First-principles data

Calculations on intermetallic MnRh2Pt6 [C2/m] with SevenNet-0 (machine-learned potential) (remark: not the ground state) yield an arithmetic mean of the Voigt and Reuss shear moduli of 45.35 GPa, an isotropic Young's modulus in the Voigt–Reuss–Hill (VRH) scheme of 126.5 GPa, a νH of 0.395, an isotropic aggregate VP of 3.846 km s⁻¹, a S-wave velocity of the polycrystalline material of 1.603 km s⁻¹ and a Debye temperature (elastic) of 219.1 K. With PET-OMat-S (machine-learned potential), we obtain for Ag3ZrSe4 (silver zirconium selenide) [Pc] an arithmetic mean of the Voigt and Reuss shear moduli of 4.22 GPa, an isotropic Young's modulus in the Voigt–Reuss–Hill (VRH) scheme of 11.97 GPa, an ω_max(Γ) of the simulation cell of 260.2 cm^-1, a ΔE relative to the Fmm2 configuration of 22.40 meV/atom, a νH of 0.418 and an isotropic aggregate VP of 2.363 km s⁻¹. With PET-OMat-S (machine-learned potential), we obtain for intermetallic Fe6GaCd [P4/mmm] (on the lattice of Fe6GaIn) an arithmetic mean of the Voigt and Reuss shear moduli of 50.97 GPa, an isotropic Young's modulus in the Voigt–Reuss–Hill (VRH) scheme of 134.9 GPa, a C11 of 155.7 GPa, a C12 of 115.5 GPa, a C13 of 113.9 GPa and a C33 of 150.2 GPa. Calculations on YFeTl5 [I4/mmm] with MACE-MPA-0 (machine-learned potential) yield an arithmetic mean of the Voigt and Reuss shear moduli of 16.99 GPa, an isotropic Young's modulus in the Voigt–Reuss–Hill (VRH) scheme of 44.82 GPa, an ω_max(Γ) of the simulation cell of 139.7 cm^-1, a νH of 0.319, an isotropic aggregate VP of 2.420 km s⁻¹ and a S-wave velocity of the polycrystalline material of 1.248 km s⁻¹. Calculations on In2ScN3 (indium scandium nitride) [P3m1] with PET-OMat-S (machine-learned potential) yield an arithmetic mean of the Voigt and Reuss shear moduli of 52.40 GPa, an isotropic Young's modulus in the Voigt–Reuss–Hill (VRH) scheme of 138.1 GPa, a C11 of 208.9 GPa, a C12 of 97.88 GPa, a C13 of 87.41 GPa and a C33 of 176.6 GPa. With GGA-PBEsol, we obtain for ordered LaSb2O4Br0.5Cl0.5 [I4/mmm] an arithmetic mean of the Voigt and Reuss shear moduli of 35.59 GPa, an isotropic Young's modulus in the Voigt–Reuss–Hill (VRH) scheme of 92.30 GPa, a C11 of 209.7 GPa, a C12 of 43.99 GPa and a C13 of 34.06 GPa. With GGA-PBEsol, we obtain for ordered Sc0.4In0.4Ga0.2N [R-3m] an arithmetic mean of the Voigt and Reuss shear moduli of 100.1 GPa, an isotropic Young's modulus in the Voigt–Reuss–Hill (VRH) scheme of 257.5 GPa, a C11 of 373.2 GPa, a C12 of 134.9 GPa and a C13 of 102.0 GPa. With SevenNet-l3i5+D3(BJ) (machine-learned potential), we obtain for Zn3SiO2F6 [P-3m1] an arithmetic mean of the Voigt and Reuss shear moduli of 22.90 GPa, an isotropic Young's modulus in the Voigt–Reuss–Hill (VRH) scheme of 58.94 GPa, a C11 of 91.05 GPa, a C12 of 47.88 GPa, a C13 of 25.71 GPa and a C33 of 55.84 GPa. Calculations on HfZrGe2O8 [Pm] with SevenNet-l3i5 (machine-learned potential) yield an arithmetic mean of the Voigt and Reuss shear moduli of 28.99 GPa, an isotropic Young's modulus in the Voigt–Reuss–Hill (VRH) scheme of 78.41 GPa, a νH of 0.352, an isotropic aggregate VP of 4.476 km s⁻¹, a S-wave velocity of the polycrystalline material of 2.138 km s⁻¹ and a Debye temperature (elastic) of 314.0 K. Calculations on LaAgF4 [P4/mmm] with r²SCAN yield an arithmetic mean of the Voigt and Reuss shear moduli of 24.31 GPa, an isotropic Young's modulus in the Voigt–Reuss–Hill (VRH) scheme of 65.73 GPa, a C11 of 142.6 GPa, a C12 of 62.79 GPa and a C13 of 46.51 GPa. Calculations on intermetallic ScRuAl5 [P4/mmm] with PET-OMat-S (machine-learned potential) yield an arithmetic mean of the Voigt and Reuss shear moduli of 60.31 GPa, an isotropic Young's modulus in the Voigt–Reuss–Hill (VRH) scheme of 150.4 GPa, a C11 of 183.9 GPa, a C12 of 37.32 GPa, a C13 of 73.35 GPa and a C33 of 154.3 GPa. Calculations on Ta5Mo [Cmmm] with EAM (force field) yield an arithmetic mean of the Voigt and Reuss shear moduli of 73.86 GPa, an isotropic Young's modulus in the Voigt–Reuss–Hill (VRH) scheme of 197.6 GPa, a νH of 0.337, an isotropic aggregate VP of 4.366 km s⁻¹, a S-wave velocity of the polycrystalline material of 2.164 km s⁻¹ and a Debye temperature (elastic) of 278.2 K. With MACE-MPA-0 (machine-learned potential), we obtain for rock-salt GaTe [Fm-3m] an arithmetic mean of the Voigt and Reuss shear moduli of 22.97 GPa, an isotropic Young's modulus in the Voigt–Reuss–Hill (VRH) scheme of 59.63 GPa, a C11 of 89.06 GPa, a C12 of 29.25 GPa, a C44 of 19.24 GPa and a νH of 0.298. With MACE-MPA-0 (machine-learned potential), we obtain for ordered BiSbSe1.5Te1.5 [Pm] an arithmetic mean of the Voigt and Reuss shear moduli of 6.80 GPa, an isotropic Young's modulus in the Voigt–Reuss–Hill (VRH) scheme of 18.45 GPa, a νH of 0.357, an isotropic aggregate VP of 2.155 km s⁻¹, a S-wave velocity of the polycrystalline material of 1.016 km s⁻¹ and a Debye temperature (elastic) of 106.9 K. With EAM (force field), we obtain for intermetallic CoPt5Cu4 [P4/mmm] an arithmetic mean of the Voigt and Reuss shear moduli of 55.06 GPa, an isotropic Young's modulus in the Voigt–Reuss–Hill (VRH) scheme of 151.4 GPa, a C11 of 293.2 GPa, a C12 of 139.1 GPa, a C13 of 181.8 GPa and a C33 of 223.7 GPa. Calculations on CaMgPH [P6_3mc] with MACE-MPA-0 (machine-learned potential) yield an arithmetic mean of the Voigt and Reuss shear moduli of 34.67 GPa, an isotropic Young's modulus in the Voigt–Reuss–Hill (VRH) scheme of 85.88 GPa, a C11 of 103.5 GPa, a C12 of 42.12 GPa, a C13 of 30.73 GPa and a C33 of 83.57 GPa.